DFT results

formula; theory; remark; result
CH2NH* dissociation to CH2N* + H* at the (111) surface of rhodium; rev-vdW-DF2; this method missed its lab check; "activation barrier from the adsorbed reactant 1.01 eV; energy of the transition state relative to the gas-phase reactant -0.70 eV"
the reaction cyclo[C(CHCH)CCHCHCH]* → cyclo[C(CCH)CCHCHCH]* + H* on Ir(211); rev-vdW-DF2; this method missed its lab check; activation barrier from the adsorbed reactant 0.65 eV
CH3Cl* dissociation to CH3* + Cl* at the (0001) surface of ruthenium; r²SCAN+rVV10//rev-vdW-DF2; the same calculation in rev-vdW-DF2 missed its lab check; "activation barrier from the adsorbed reactant 0.63 eV; energy of the transition state relative to the gas-phase reactant -0.17 eV"
dissociation of adsorbed N2H4 into 2 adsorbed NH2 on Mo(110); r²SCAN+rVV10//rev-vdW-DF2; the same calculation in rev-vdW-DF2 missed its lab check; "activation barrier from the adsorbed reactant 0.39 eV; energy of the transition state relative to the gas-phase reactant -1.49 eV"
dissociation of adsorbed Al(CH3CH(CH3)O) into adsorbed Al and adsorbed CH3CH(CH3)O on the Al-terminated Al3Ti(110) surface; RPBE//rev-vdW-DF2; -; activation barrier from the adsorbed reactant 0.76 eV
the reaction CH3CO* → CH3C* + O* on Co(0001); r²SCAN+rVV10//rev-vdW-DF2; the same calculation in rev-vdW-DF2 missed its lab check; activation barrier from the adsorbed reactant 0.64 eV
the reaction cyclo[CH2CH2CH2CH2CH2]* → cyclo[CH2CH2CH2CH2CH]* + H* on Co/Si-terminated CoSi(100); rev-vdW-DF2; this method missed its lab check; "activation barrier from the adsorbed reactant 0.70 eV; energy of the transition state relative to the gas-phase reactant 0.07 eV"
the reaction SiI3CH3* → CH3* + SiI3* on Si-terminated C54-TiSi2(111); RPBE//rev-vdW-DF2; "only an estimate, as no saddle converged; the reactant is unbound in this method, so this means little"; activation barrier from the adsorbed reactant 1.40 eV